With r2SCAN with spin–orbit coupling, we obtain for V2Fe3Ge (P63/mmc, hexagonal) a magnetocrystalline anisotropy energy per unit volume of 0.55 MJ/m³ and an anisotropy energy E_ani of 0.053 meV per magnetic atom.

Calculations on YFe3CoB (P6/mmm, hexagonal) with r2SCAN with spin–orbit coupling yield a magnetocrystalline anisotropy energy per unit volume of -0.42 MJ/m³ and an anisotropy energy E_ani of -0.051 meV per magnetic atom.

With r2SCAN with spin–orbit coupling, we obtain for MoSe2Cl12 (Fdd2, orthorhombic) a magnetocrystalline anisotropy energy per unit volume of 0.48 MJ/m³ and an anisotropy energy E_ani of 1.2 meV per magnetic atom.

With r2SCAN with spin–orbit coupling, we obtain for AcFeN3 (C2/m, monoclinic) a magnetocrystalline anisotropy energy per unit volume of 0.43 MJ/m³ and an anisotropy energy E_ani of 0.23 meV per magnetic atom.

Calculations on BaMnV2O8 (P-3, trigonal) with r2SCAN with spin–orbit coupling yield a magnetocrystalline anisotropy energy per unit volume of -0.021 MJ/m³ and an anisotropy energy E_ani of -0.022 meV per magnetic atom.

Calculations on Hf4Fe2Al5 (P2/m) with r2SCAN with spin–orbit coupling yield a magnetocrystalline anisotropy energy per unit volume of 0.68 MJ/m³ and an anisotropy energy E_ani of 0.41 meV per magnetic atom.

Calculations on ScNi9Al2 (P4/mmm, tetragonal) with r2SCAN with spin–orbit coupling yield a magnetocrystalline anisotropy energy per unit volume of -0.045 MJ/m³ and an anisotropy energy E_ani of -0.0043 meV per magnetic atom.

With r2SCAN with spin–orbit coupling, we obtain for Mn2FeAl (P4mm, tetragonal) a magnetocrystalline anisotropy energy per unit volume of -0.69 MJ/m³ and an anisotropy energy E_ani of -0.077 meV per magnetic atom.

Calculations on MgVB4 (P6/mmm, hexagonal) with r2SCAN with spin–orbit coupling yield a magnetocrystalline anisotropy energy per unit volume of 0.014 MJ/m³ and an anisotropy energy E_ani of 0.0047 meV per magnetic atom.

Calculations on Gd2O2(CN2) (P-3m1) with r2SCAN with spin–orbit coupling yield a magnetocrystalline anisotropy energy per unit volume of 0.18 MJ/m³ and an anisotropy energy E_ani of 0.058 meV per magnetic atom.

Calculations on MnPt12Zn3 (P4/mmm, tetragonal) with r2SCAN with spin–orbit coupling yield a magnetocrystalline anisotropy energy per unit volume of -0.34 MJ/m³ and an anisotropy energy E_ani of -0.50 meV per magnetic atom.

Calculations on Cr2NiPt6 (Fmmm, orthorhombic) with r2SCAN with spin–orbit coupling yield a magnetocrystalline anisotropy energy per unit volume of 0.29 MJ/m³ and an anisotropy energy E_ani of 0.077 meV per magnetic atom.

Calculations on Mn3Ni12Cu (P4/mmm, tetragonal) with r2SCAN with spin–orbit coupling yield a magnetocrystalline anisotropy energy per unit volume of -0.22 MJ/m³ and an anisotropy energy E_ani of -0.016 meV per magnetic atom.

With r2SCAN with spin–orbit coupling, we obtain for TiVMn (Amm2) a magnetocrystalline anisotropy energy per unit volume of 0.0081 MJ/m³ and an anisotropy energy E_ani of 0.0014 meV per magnetic atom.

With r2SCAN with spin–orbit coupling, we obtain for Ti3VRh2 (P4/mmm, tetragonal) a magnetocrystalline anisotropy energy per unit volume of 0.0067 MJ/m³ and an anisotropy energy E_ani of 0.0037 meV per magnetic atom.

Calculations on C20H22MnN12O4 (P-1, triclinic) with r2SCAN with spin–orbit coupling yield a magnetocrystalline anisotropy energy per unit volume of 0.0012 MJ/m³ and an anisotropy energy E_ani of 0.0040 meV per magnetic atom.

With r2SCAN with spin–orbit coupling, we obtain for Fe5Se4 (I4/m, tetragonal) a magnetocrystalline anisotropy energy per unit volume of 0.48 MJ/m³ and an anisotropy energy E_ani of 0.092 meV per magnetic atom.

Calculations on ScCoIr (Imma) with r2SCAN with spin–orbit coupling yield a magnetocrystalline anisotropy energy per unit volume of 1.28 MJ/m³, an anisotropy energy E_ani of 0.36 meV per magnetic atom, a μ₀H_a of 7.2 T, a magnetic hardness parameter of 2.83 and a BH_max limit of 40 kJ/m³.

Calculations on Sc6Fe2In (Immm) with r2SCAN with spin–orbit coupling yield a magnetocrystalline anisotropy energy per unit volume of 0.022 MJ/m³ and an anisotropy energy E_ani of 0.013 meV per magnetic atom.

With r2SCAN with spin–orbit coupling, we obtain for KCrVCl6 (P-31c, trigonal) a magnetocrystalline anisotropy energy per unit volume of -0.016 MJ/m³ and an anisotropy energy E_ani of -0.012 meV per magnetic atom.

With r2SCAN with spin–orbit coupling, we obtain for CaLaCo (Cmcm, orthorhombic) a magnetocrystalline anisotropy energy per unit volume of 0.010 MJ/m³ and an anisotropy energy E_ani of 0.0060 meV per magnetic atom.

With r2SCAN with spin–orbit coupling, we obtain for Li2TlCrF8 (Cmmm, orthorhombic) a magnetocrystalline anisotropy energy per unit volume of 0.037 MJ/m³ and an anisotropy energy E_ani of 0.032 meV per magnetic atom.

With r2SCAN with spin–orbit coupling, we obtain for Mn5Co3 (Cmmm, orthorhombic) a magnetocrystalline anisotropy energy per unit volume of 0.11 MJ/m³, an anisotropy energy E_ani of 0.0081 meV per magnetic atom, a μ₀H_a of 0.16 T, a magnetic hardness parameter of 0.22 and a BH_max limit of 192 kJ/m³.

With r2SCAN with spin–orbit coupling, we obtain for HfFe4B2 (P42/mnm, tetragonal) a magnetocrystalline anisotropy energy per unit volume of 1.48 MJ/m³, an anisotropy energy E_ani of 0.18 meV per magnetic atom, a μ₀H_a of 2.9 T, a magnetic hardness parameter of 1.06 and a BH_max limit of 332 kJ/m³.